Calculated properties

Crystal; Space group; Case; Theory; Remark; Result; experiment
ScGaAlInO6; R3; -; SevenNet-0 (machine-learned potential); -; "C44 45.26 GPa; frequency of the highest optical mode at Γ in the computed cell 614.0 cm-1; ΔE_mix vs. R3 ScGaAl2O6 and R3 ScGaIn2O6 2.148 meV per atom; VRH Poisson's ratio 0.293; polycrystalline longitudinal elastic wave velocity vl 6.616 km/s; vt (polycrystal) 3.581 km/s"; -
InAlAsSb(11-20) surface; R3m; film thickness 8.7 Å; PBE; doubtful: it includes the strain energy of another functional's geometry; γ_surf 0.5 J/m^2; -
WMoGe2Si2; -; thin film exposing the (100) face, ≈8-Å-thick layer with the outermost Ge substituted by V, indices in the ordered crystal's lattice basis; LDA; -; "DOS within ~0.2 eV of EF 0.811 states/eV per atom; spin polarization P close to the Fermi level 18.09 %; maximum local spin moment 0.882 μB"; -
SiO2(100) surface; Pna2_1; film thickness 5.1 Å; PBEsol; doubtful: it includes the strain energy of another functional's geometry; γ_surf 0.7 J/m^2; SiO2 (amorphous): mean surface energy 0.259 J/m² (296 K, surface in air, HF solution calorimetry)
NaH(001) surface; Fm-3m; film thickness 21.5 Å; PBEsol; -; γ_surf 0.2 J/m^2; -
TiMnGa2(110) surface; Pmmm; film thickness 6.6 Å; LDA; -; total magnetic moment per atom 0.6 μB/atom; -
Si3N4; -; (0001) film, about 7 Å thick; r2SCAN; -; CBM depth below vacuum 3.6 eV; -
ZrCuSi2; P4/nmm; -; PBEsol; -; atomic volume 15 Å³/atom; -
Ti3Pb; P6_3/mmc; magnesium replacing lead, 16.7% Mg-doped, under +1.2% (0001) epitaxial strain; r2SCAN+rVV10; -; DOS within ~0.4 eV of EF 1.121 states/eV per atom; -
Zr3Ti4PdSi8; Pm; -; PBE; -; heat of formation -0.7 eV/atom; -
PtPdSi; F-43m; neutral silicon vacancy, 24-atom cell, μi = μi(pure element); PET-OMAD-S (machine-learned potential); -; E_f 2.3 eV; -
YFe2Si2(100) surface; I4/mmm; film thickness 3.9 Å; SevenNet-0 (machine-learned potential); -; γ_surf 1.8 J/m^2; -
ScNi2Si2(100) surface; I4/mmm; film thickness 3.8 Å; PBE; -; "avg. NN distance rNN 2.306 Å; extent of the slab's atomic coordinates along the surface normal 2.440 Å; minimum nearest-neighbour distance 2.231 Å"; -
KMgAs(11-20) surface; P6_3mc; film thickness 4.5 Å; HSE06@PBE; -; theoretical energy band gap 1.6 eV; -
SrH4O3; Pmc2_1; -; PBE+D3(BJ); -; electron effective mass 0.48 m0; -
TiSnSSe3; Pm; two-dimensional crystal, layer count 2; LDA; -; energy of cleavage 0.3 J/m^2; -